DFT results

When the band of the bend of OH bonded to Si (mixed with the Si-O stretch of OH bonded to Si; the lower in wavenumber of 2 such; 3 modes per cell) at the reacting site before the step O-H* + Si(nPr)Cl3 → O-Si(nPr)Cl2* + HCl on α-cristobalite SiO2(101) with 4.9 single silanols per nm² (1.6 nm² cell) is calculated with r²SCAN+rVV10 (remark: such values missed their lab check in r2SCAN+rVV10), the harmonic frequency ω of the band's lowest-frequency mode is 901 1/cm, the position of the band's highest-lying mode in the harmonic approximation is 915 1/cm, the harmonic vibrational frequency for an electric field normal to the surface is 915 1/cm and the harmonic wavenumber ν̃ probed by an in-plane electric field is 909 1/cm. When the band of the rock of SnH3 bonded to Ge (2 modes per cell) at the reacting site after the step SnH4(g) → SnH3* + H* (at the two atoms of one dimer (bare Ge and bare Ge)) on otherwise H-covered Si(001)-2×1 (2.4 nm² cell) is calculated with r²SCAN+rVV10 (remark: the product may have lower forms), the harmonic frequency ω of the band's lowest-frequency mode is 378 1/cm and the position of the band's highest-lying mode in the harmonic approximation is 385 1/cm. When the band of the C-H stretch of CH bonded to two C and Hf (8 modes per cell) at the reacting site after the step N-H* + Hf(MeCp)2Me(OMe) → N-Hf(MeCp)2(OMe)* + CH4 on β-Si3N4(0001) with 6.0 NH2 and 6.0 NH per nm² (1.5 nm² cell) is calculated with r²SCAN+rVV10 (remark: such values missed their lab check in r2SCAN+rVV10; the product may have lower forms), the harmonic frequency ω of the band's lowest-frequency mode is 3190 1/cm, the position of the band's highest-lying mode in the harmonic approximation is 3246 1/cm, the harmonic vibrational frequency for an electric field normal to the surface is 3211 1/cm and the harmonic wavenumber ν̃ probed by an in-plane electric field is 3225 1/cm.